Simulation summary

Within PBEsol (partly with r2SCAN force constants) + T-matrix and Boltzmann transport, Ge incorporated on the Ga sublattice in β-Ga2O3 (tetrahedrally coordinated Ga site, charge state +1, free-carrier scattering neglected, defect concentration 1 × 10²⁰ cm⁻³, directionally averaged) (remark: the same calculation in r2SCAN missed its lab check on dopants that give free carriers) is found to have a lattice thermal conductivity at 300 K with defect scattering from the mass difference only of 17.0 W/m·K.
Within HSE06 (partly with r2SCAN force constants) + T-matrix and Boltzmann transport, Cd on Si's site in 3C-SiC (space group F-43m) (charge +1, 3 unpaired electrons, no free-carrier scattering, 1e20 defects/cm³) (remark: the same calculation in r2SCAN missed its lab check on dopants that give free carriers; the defect's scattering is probably a little low; leaves out scattering by the defect's spin or reorientation; may not be converged in the phonon mesh; from a small supercell, whose images affect the defect strongly) is found to have a lattice thermal conductivity at 300 K with a boundary scattering length of 20 nm of 30.2 W/m·K, a lattice thermal conductivity at 300 K with a boundary scattering length of 100 nm of 65.6 W/m·K and a lattice thermal conductivity at 300 K with a boundary scattering length of 1000 nm of 104 W/m·K.
Within PBEsol (partly with r2SCAN force constants) + T-matrix and Boltzmann transport, Si incorporated on the Hf sublattice in monoclinic HfO2 (space group P21/c, monoclinic) (neutral, Si relaxed off-center, directionally averaged) (remark: the same calculation in r2SCAN missed its lab check; the host's anharmonic force constants fit less well than usual; rough, as an atom is too loosely held to be harmonic) is found to have a lattice thermal conductivity κ_L (300 K, 1e17 defects/cm³) of 13.1 W/m·K, a κ_L at 300 K with 1 × 10¹⁸ defects/cm³ of 12.9 W/m·K, a κ_L at 300 K with 1 × 10¹⁹ defects/cm³ of 11.6 W/m·K, a lattice heat conductivity for 1 × 10²⁰ defects per cubic centimetre at 300 K of 7.43 W/m·K and a κ_ph (T = 300 K, n_def = 1 × 10²¹ cm⁻³) of 2.58 W/m·K.
A Fe interstitial in rock-salt MgO (q = +2, S = 4/2, without phonon–carrier scattering, n_def = 1×10²⁰ cm⁻³) was studied in HSE06 (partly with r2SCAN force constants) + T-matrix and Boltzmann transport (remark: the same calculation in r2SCAN missed its lab check on dopants that give free carriers; the defect's scattering is probably a little low; leaves out scattering by the defect's spin or reorientation), where its lattice thermal conductivity at 300 K with a boundary scattering length of 20 nm equals 13.9 W/m·K, its lattice thermal conductivity at 300 K with a boundary scattering length of 100 nm equals 19.8 W/m·K and its lattice thermal conductivity at 300 K with a boundary scattering length of 1000 nm equals 24.9 W/m·K.
Cr on Si's site in zinc-blende GeSi (space group F-43m) (ordered model, neutral, 2 unpaired electrons) was studied in r2SCAN + T-matrix and Boltzmann transport (remark: this method missed its lab check; leaves out scattering by the defect's spin or reorientation; the real, disordered material conducts heat much less well), where its lattice thermal conductivity κ_L (300 K, 1e17 defects/cm³) equals 127 W/m·K, its κ_L at 300 K with 1 × 10¹⁸ defects/cm³ equals 123 W/m·K, its κ_L at 300 K with 1 × 10¹⁹ defects/cm³ equals 98.5 W/m·K, its lattice heat conductivity for 1 × 10²⁰ defects per cubic centimetre at 300 K equals 50.4 W/m·K and its κ_ph (T = 300 K, n_def = 1 × 10²¹ cm⁻³) equals 18.2 W/m·K.
Se incorporated on the As sublattice in zinc-blende InAs (space group F-43m, cubic) (+1 charge state, 1 × 10²⁰ defects per cm³, excluding phonon scattering by free carriers) was studied in PBEsol (partly with r2SCAN force constants) + T-matrix and Boltzmann transport (remark: the same calculation in r2SCAN missed its lab check on dopants that give free carriers; the defect's scattering is probably a little low; the host's gap nearly or wholly closes in this functional), where its κ_L (300 K, defect IFC perturbation only) equals 18.1 W/m·K.
Within r2SCAN + T-matrix and Boltzmann transport, Zr incorporated on the Al sublattice in zinc-blende AlP (+1 charge state, 1 × 10²⁰ defects per cm³, excluding phonon scattering by free carriers) (remark: this method missed its lab check on dopants that give free carriers) is found to have a lattice thermal conductivity at 300 K with defect scattering from the mass difference only of 53.7 W/m·K.
Within r2SCAN + T-matrix and Boltzmann transport, Ge on Al's site in α-Al2O3 (space group R-3c) (charge +1, no free-carrier scattering, 1e20 defects/cm³) (remark: this method missed its lab check on dopants that give free carriers; the defect's scattering is probably a little low) is found to have a lattice thermal conductivity perpendicular to the c axis at 300 K of 34.0 W/m·K and a lattice thermal conductivity along the c axis at 300 K of 34.9 W/m·K.
Within r2SCAN + T-matrix and Boltzmann transport, Ti incorporated on the Ga sublattice in zinc-blende GaAs (+1 charge state, excluding phonon scattering by free carriers) (remark: this method missed its lab check on dopants that give free carriers; the defect's scattering is probably a little low) is found to have a lattice thermal conductivity κ_L (300 K, 1e17 defects/cm³) of 42.5 W/m·K, a κ_L at 300 K with 1 × 10¹⁸ defects/cm³ of 42.3 W/m·K, a κ_L at 300 K with 1 × 10¹⁹ defects/cm³ of 39.9 W/m·K, a lattice heat conductivity for 1 × 10²⁰ defects per cubic centimetre at 300 K of 27.9 W/m·K and a κ_ph (T = 300 K, n_def = 1 × 10²¹ cm⁻³) of 11.9 W/m·K.
Sb incorporated on the B sublattice in cubic BAs (space group F-43m, cubic) (+2 charge state, 1 × 10²⁰ defects per cm³, excluding phonon scattering by free carriers) was studied in HSE06 (partly with r2SCAN force constants) + T-matrix and Boltzmann transport (remark: the same calculation in r2SCAN missed its lab check on dopants that give free carriers; from a small supercell, whose images affect the defect strongly), where its lattice thermal conductivity at 300 K with defect scattering from the mass difference only equals 153 W/m·K and its κ_L (300 K, defect IFC perturbation only) equals 212 W/m·K.
Within PBEsol (partly with r2SCAN force constants) + T-matrix and Boltzmann transport, Ni on In's site in bixbyite In2O3 (space group Ia-3) (S6-symmetric In site, charge +1, no free-carrier scattering, 1e20 defects/cm³) (remark: the same calculation in r2SCAN missed its lab check on dopants that give free carriers; the defect's scattering is probably a little low; the change in the bonds probably reaches beyond the atoms calculated) is found to have a κ_L (300 K, defect IFC perturbation only) of 12.0 W/m·K.
Within r2SCAN + T-matrix and Boltzmann transport, C incorporated on the In sublattice in zinc-blende InP (charge state 0, 1 unpaired spin, C displaced from the lattice site, defect density 1e20 cm⁻³) (remark: this method missed its lab check; leaves out scattering by the defect's spin or reorientation) is found to have a lattice thermal conductivity at 300 K with a boundary scattering length of 20 nm of 3.30 W/m·K, a lattice thermal conductivity at 300 K with a boundary scattering length of 100 nm of 6.51 W/m·K and a lattice thermal conductivity at 300 K with a boundary scattering length of 1000 nm of 12.3 W/m·K.
Within PBEsol (partly with r2SCAN force constants) + T-matrix and Boltzmann transport, a Cr interstitial in diamond (C) (charge state q = 0) (remark: the same calculation in r2SCAN missed its lab check; from a small supercell, whose images affect the defect strongly; rough, as a distortion around the defect is nearly unstable) is found to have a lattice thermal conductivity κ_L (300 K, 1e17 defects/cm³) of 2270 W/m·K, a κ_L at 300 K with 1 × 10¹⁸ defects/cm³ of 2000 W/m·K, a κ_L at 300 K with 1 × 10¹⁹ defects/cm³ of 1040 W/m·K and a lattice heat conductivity for 1 × 10²⁰ defects per cubic centimetre at 300 K of 251 W/m·K.
Zr on Si's site in β-Si3N4 (space group P63/m) (neutral, 1e20 defects/cm³, averaged over directions) was studied in r2SCAN + T-matrix and Boltzmann transport (remark: this method missed its lab check; may not be converged in the phonon mesh; this method makes the pure crystal's conductivity far too high), where its lattice thermal conductivity at 300 K with defect scattering from the mass difference only equals 103 W/m·K and its κ_L (300 K, defect IFC perturbation only) equals 92.7 W/m·K.
Within r2SCAN + T-matrix and Boltzmann transport, vanadium incorporated on the Ga sublattice in zinc-blende GaP (space group F-43m, cubic) (neutral defect with 2 unpaired electrons) (remark: this method missed its lab check; leaves out scattering by the defect's spin or reorientation) is found to have a lattice thermal conductivity κ_L (300 K, 1e17 defects/cm³) of 104 W/m·K, a κ_L at 300 K with 1 × 10¹⁸ defects/cm³ of 103 W/m·K, a κ_L at 300 K with 1 × 10¹⁹ defects/cm³ of 97.0 W/m·K, a lattice heat conductivity for 1 × 10²⁰ defects per cubic centimetre at 300 K of 66.7 W/m·K and a κ_ph (T = 300 K, n_def = 1 × 10²¹ cm⁻³) of 28.5 W/m·K.
Within r2SCAN + T-matrix and Boltzmann transport, H incorporated on the O sublattice in wurtzite BeO (space group P63mc, hexagonal) (charge state -1, off-site H (interstitial–vacancy-like), free-carrier scattering neglected, directionally averaged) (remark: this method missed its lab check on dopants that give free carriers; the defect's scattering is probably a little low) is found to have a lattice thermal conductivity κ_L (300 K, 1e17 defects/cm³) of 353 W/m·K, a κ_L at 300 K with 1 × 10¹⁸ defects/cm³ of 347 W/m·K, a κ_L at 300 K with 1 × 10¹⁹ defects/cm³ of 302 W/m·K, a lattice heat conductivity for 1 × 10²⁰ defects per cubic centimetre at 300 K of 153 W/m·K and a κ_ph (T = 300 K, n_def = 1 × 10²¹ cm⁻³) of 47.5 W/m·K.
Within PBEsol (partly with r2SCAN force constants) + T-matrix and Boltzmann transport, a Mg interstitial in zinc-blende AlAs (space group F-43m, cubic) (+2 charge state, excluding phonon scattering by free carriers) (remark: the same calculation in r2SCAN missed its lab check on dopants that give free carriers; the defect's scattering is probably a little low) is found to have a lattice thermal conductivity κ_L (300 K, 1e17 defects/cm³) of 70.5 W/m·K, a κ_L at 300 K with 1 × 10¹⁸ defects/cm³ of 69.7 W/m·K, a κ_L at 300 K with 1 × 10¹⁹ defects/cm³ of 63.8 W/m·K, a lattice heat conductivity for 1 × 10²⁰ defects per cubic centimetre at 300 K of 42.2 W/m·K and a κ_ph (T = 300 K, n_def = 1 × 10²¹ cm⁻³) of 19.3 W/m·K.
Sn incorporated on the Al sublattice in wurtzite AlN (q = +1, defect density 1×10²⁰ cm⁻³, without phonon-carrier scattering, orientational average) was studied in HSE06 (partly with r2SCAN force constants) + T-matrix and Boltzmann transport (remark: the same calculation in r2SCAN missed its lab check on dopants that give free carriers), where its lattice thermal conductivity at 300 K with defect scattering from the mass difference only equals 141 W/m·K.
Within HSE06 (partly with r2SCAN force constants) + T-matrix and Boltzmann transport, a Fe interstitial in c-BN (+2 charge state, excluding phonon scattering by free carriers) (remark: the same calculation in r2SCAN missed its lab check on dopants that give free carriers; the defect's scattering is probably a little low; from a small supercell, whose images affect the defect strongly; rough, as a distortion around the defect is nearly unstable) is found to have a lattice thermal conductivity κ_L (300 K, 1e17 defects/cm³) of 896 W/m·K, a κ_L at 300 K with 1 × 10¹⁸ defects/cm³ of 838 W/m·K, a κ_L at 300 K with 1 × 10¹⁹ defects/cm³ of 593 W/m·K and a lattice heat conductivity for 1 × 10²⁰ defects per cubic centimetre at 300 K of 205 W/m·K.
Na on Zn's site in ZnInGaO4 (space group R3m) (ordered model, charge -1, no free-carrier scattering, 1e20 defects/cm³, averaged over directions) was studied in HSE06 (partly with r2SCAN force constants) + T-matrix and Boltzmann transport (remark: the same calculation in r2SCAN missed its lab check on dopants that give free carriers; the defect's scattering is probably a little low; the change in the bonds probably reaches beyond the atoms calculated; the real, disordered material conducts heat much less well), where its lattice thermal conductivity at 300 K with a boundary scattering length of 20 nm equals 5.51 W/m·K, its lattice thermal conductivity at 300 K with a boundary scattering length of 100 nm equals 9.79 W/m·K and its lattice thermal conductivity at 300 K with a boundary scattering length of 1000 nm equals 16.6 W/m·K.
Within r2SCAN + T-matrix and Boltzmann transport, O on Si's site in diamond cubic Si (space group Fd-3m) (neutral, O relaxed off the site, like an interstitial beside a vacancy) (remark: this method missed its lab check) is found to have a lattice thermal conductivity κ_L (300 K, 1e17 defects/cm³) of 164 W/m·K, a κ_L at 300 K with 1 × 10¹⁸ defects/cm³ of 155 W/m·K, a κ_L at 300 K with 1 × 10¹⁹ defects/cm³ of 117 W/m·K and a lattice heat conductivity for 1 × 10²⁰ defects per cubic centimetre at 300 K of 51.4 W/m·K.
C incorporated on the Ga sublattice in cubic GaSb (+1 charge state, excluding phonon scattering by free carriers) was studied in HSE06 (partly with r2SCAN force constants) + T-matrix and Boltzmann transport (remark: the same calculation in r2SCAN missed its lab check on dopants that give free carriers; the defect's scattering is probably a little low), where its lattice thermal conductivity κ_L (300 K, 1e17 defects/cm³) equals 40.8 W/m·K, its κ_L at 300 K with 1 × 10¹⁸ defects/cm³ equals 40.5 W/m·K, its κ_L at 300 K with 1 × 10¹⁹ defects/cm³ equals 38.5 W/m·K, its lattice heat conductivity for 1 × 10²⁰ defects per cubic centimetre at 300 K equals 28.6 W/m·K and its κ_ph (T = 300 K, n_def = 1 × 10²¹ cm⁻³) equals 13.4 W/m·K.
Within PBEsol (partly with r2SCAN force constants) + T-matrix and Boltzmann transport, As incorporated on the Zn sublattice in wurtzite ZnO (space group P63mc, hexagonal) (q = +1, defect density 1×10²⁰ cm⁻³, without phonon-carrier scattering, orientational average) (remark: the same calculation in r2SCAN missed its lab check on dopants that give free carriers; the defect's scattering is probably a little low; rough, as an atom is too loosely held to be harmonic; rough, as it relaxed to another structure than r2SCAN's; that move may be an artifact of one k-point) is found to have a κ_L (300 K, defect IFC perturbation only) of 17.6 W/m·K.
Li incorporated on the Ga sublattice in wurtzite GaN (space group P63mc, hexagonal) (q = -2, without phonon-carrier scattering, orientational average) was studied in HSE06 (partly with r2SCAN force constants) + T-matrix and Boltzmann transport (remark: the same calculation in r2SCAN missed its lab check on dopants that give free carriers; the defect's scattering is probably a little low), where its lattice thermal conductivity κ_L (300 K, 1e17 defects/cm³) equals 238 W/m·K, its κ_L at 300 K with 1 × 10¹⁸ defects/cm³ equals 236 W/m·K, its κ_L at 300 K with 1 × 10¹⁹ defects/cm³ equals 214 W/m·K, its lattice heat conductivity for 1 × 10²⁰ defects per cubic centimetre at 300 K equals 135 W/m·K and its κ_ph (T = 300 K, n_def = 1 × 10²¹ cm⁻³) equals 51.2 W/m·K.
Within HSE06 (partly with r2SCAN force constants) + T-matrix and Boltzmann transport, Ga incorporated on the In sublattice in wurtzite InN (neutral charge state, defect density 1×10²⁰ cm⁻³) (remark: the same calculation in r2SCAN missed its lab check) is found to have a lattice thermal conductivity perpendicular to the c axis at 300 K of 83.2 W/m·K and a lattice thermal conductivity along the c axis at 300 K of 86.3 W/m·K.
Within PBEsol (partly with r2SCAN force constants) + T-matrix and Boltzmann transport, O on Ge's site in diamond-cubic Ge (space group Fd-3m) (charge -1, 1 unpaired electron, O relaxed off the site, like an interstitial beside a vacancy, no free-carrier scattering) (remark: the same calculation in r2SCAN missed its lab check on dopants that give free carriers; leaves out scattering by the defect's spin or reorientation; rough, as it's largely extrapolated to long waves; from a small supercell, whose images affect the defect strongly; the host's gap nearly or wholly closes in this functional; rough, as an atom is too loosely held to be harmonic; the force constants are rough; sensitive to a small gap between the defect's levels) is found to have a κ_ph (T = 300 K, n_def = 1 × 10²¹ cm⁻³) of 5.41 W/m·K.
H incorporated on the O sublattice in baddeleyite (ZrO2) (3-fold O site, q = +1, no phonon-carrier scattering, isotropic average) was studied in r2SCAN + T-matrix and Boltzmann transport (remark: this method missed its lab check on dopants that give free carriers; the defect's scattering is probably a little low; the host's anharmonic force constants fit less well than usual), where its lattice thermal conductivity κ_L (300 K, 1e17 defects/cm³) equals 10.8 W/m·K, its κ_L at 300 K with 1 × 10¹⁸ defects/cm³ equals 10.8 W/m·K, its κ_L at 300 K with 1 × 10¹⁹ defects/cm³ equals 10.7 W/m·K, its lattice heat conductivity for 1 × 10²⁰ defects per cubic centimetre at 300 K equals 10.1 W/m·K and its κ_ph (T = 300 K, n_def = 1 × 10²¹ cm⁻³) equals 7.44 W/m·K.